* aqueous species WOF₆²⁻, pentagonal bipyramidal, S = 0: B3LYP-D4/C-PCM with no outer waters zero-point energy 40.7 kJ/mol, coordination number of W 7
* aqueous C9H6NO⁻, singlet; ligand, in any protonation state: 8-hydroxyquinolinate: B3LYP-D4/C-PCM with no outer waters zero-point energy 333.5 kJ/mol
* [FeCl₆]³⁻(aq), octahedral sextet, five unpaired electrons: B3LYP-D4/C-PCM with no outer waters zero-point energy 13.7 kJ/mol, harmonic wavenumber of the symmetric stretch of the bonds to Fe 243 cm-1, coordination number of Fe 6